Computed values

crystal; symmetry; system; method; remark; result
SiO2/Si(110); -; "Si atom (bonded to 2 H at 1.48 to 1.50 Å and 2 Si at 2.33 to 2.34 Å; bonded to the added H; 0.1 Å into the Si from the interface) at interstitial H (charge -1; 1.3 Å into the amorphous SiO2 from the interface) in a stack"; HSE06 ΔSCF; "atoms' shifts narrowly missed their lab check; one small model of the interface; the frozen core made Si's shifts 12% too large in test molecules"; Si 2p CLS vs. the average BE inside defect-free Si -0.47 eV
4H-SiC/SiO2 heterostructure formed on the polar faces (model no. 3); -; "Si atom (bonded to 2 O at 1.66 Å, 1 C at 1.89 Å and 1 Si at 2.50 Å; 1.4 Å from the defect's centre; 1.2 Å into the amorphous SiO2 from the interface at the C face (000-1) of 4H-SiC) at an O vacancy (charge 0; 1.7 Å into the amorphous SiO2 from the interface at the C face (000-1) of 4H-SiC) in a stack"; HSE06 ΔSCF; "atoms' shifts narrowly missed their lab check; one small model of the interface; the frozen core made Si's shifts 12% too large in test molecules; includes this model's interface dipole"; Si 2p CLS vs. the mean BE inside defect-free 4H-SiC 1.30 eV
SiO2 on the polar faces of GaN; -; "Si atom (bonded to 3 O at 1.58 to 1.60 Å and 1 F at 1.68 Å; bonded to the added F; 2.0 Å into the amorphous SiO2 from the interface at the Ga face (0001) of GaN) at an O vacancy with added F (charge 0; spin moment 1 μB; 1.0 Å into the amorphous SiO2 from the interface at the Ga face (0001) of GaN) in a stack"; PBEsol ΔSCF on HSE06 geometries; "atoms' shifts narrowly missed their lab check; one small model of the interface; the mean of any spin-split line; the frozen core made Si's shifts 12% too large in test molecules"; Si 2p core-level shift (CLS) referenced to the same atom in the defect-free cell 0.87 eV
zinc-blende GaP; F-43m; Si on Ga's site next to Te on P's site, charge 0, atom: Si with 3 P at 2.29 Å and 3 Ga at 2.91 to 2.92 Å, part of the defect; r²SCAN ΔSCF; "such values missed their lab check; one k-point can split like atoms by about 0.3 eV; the frozen core may make Si's shifts 10 to 20% too large"; "Si 2p core-level binding energy shift relative to substitutional Si on the Ga site in charge state +1 -1.85 eV; initial-state Si 2p binding-energy shift with respect to the Si_Ga defect with charge +1 -1.69 eV; final-state contribution to the Si 2p core-level shift relative to Si on the Ga site in charge state +1 -0.16 eV"
Si0.75Ge0.25(001)/SiO2 heterostructure with the Si0.75Ge0.25 epitaxially strained to Si; -; "Si atom (bonded to 3 Si at 2.34 to 2.44 Å; 2.1 Å from the defect's centre; 4.9 Å into the Si0.75Ge0.25 from the interface) at a Ge vacancy (charge -2; 6.3 Å into the Si0.75Ge0.25 from the interface) in a stack"; r²SCAN ΔSCF on HSE06 geometries; "atoms' shifts narrowly missed their lab check; one small model of the interface; the alloy is an ordered stand-in; the frozen core made Si's shifts 12% too large in test molecules; not converged with the cell's size"; Si 2p core-level shift (CLS) from the mean binding energy inside the Si0.75Ge0.25 in the absence of the defect -1.12 eV
fully strained Si0.75Ge0.25 on Si(001); -; "Si atom (bonded to 3 Si at 2.36 to 2.50 Å; 2.0 Å from the defect's centre; 7.8 Å into the Si from the other interface) at a Si vacancy (charge 0; 7.5 Å into the Si from the interface) in a stack"; PBEsol ΔSCF on HSE06 geometries; "atoms' shifts narrowly missed their lab check; one small model of the interface; the frozen core made Si's shifts 12% too large in test molecules"; "Si 2p core-level shift (CLS) referenced to the same atom in the defect-free cell -0.07 eV; initial-state contribution to the Si 2p core-level shift relative to the same atom without the defect 0.41 eV; final-state term of ΔE_B(Si 2p) relative to the same atom in the defect-free model -0.48 eV"
SiO2 on Si0.5Ge0.5(001) strained to Si; -; "Si atom (bonded to 3 O at 1.61 to 1.64 Å and 1 Si at 2.41 Å; 1.2 Å from the defect's centre; 3.3 Å into the amorphous SiO2 from the interface) at an O vacancy (charge 0; 2.7 Å into the amorphous SiO2 from the interface) in a stack"; r²SCAN ΔSCF on HSE06 geometries; "atoms' shifts narrowly missed their lab check; one small model of the interface; the alloy is an ordered stand-in; the frozen core made Si's shifts 12% too large in test molecules"; Si 2p core-level shift (CLS) referenced to the same atom in the defect-free cell -0.78 eV
4H-silicon carbide; #186; carbon antisite on the silicon site paired with carbon-site chlorine, 4H polytype, charge +3, on the Si site with 4 C at 1.88 to 1.89 Å and the C site with 4 Si at 1.88 to 1.90 Å, atom: Si with 3 C at 1.82 Å and 1 Cl at 2.22 Å, 2.2 Å from the defect; PBEsol ΔSCF on r²SCAN geometries; "such values missed their lab check; the frozen core may make Si's shifts 10 to 20% too large"; "Si 2p XPS chemical shift vs. the equivalent site in the defect-free crystal 1.85 eV; Si 2p XPS chemical shift vs. the mean of all silicon sites in the defect-free crystal 1.83 eV"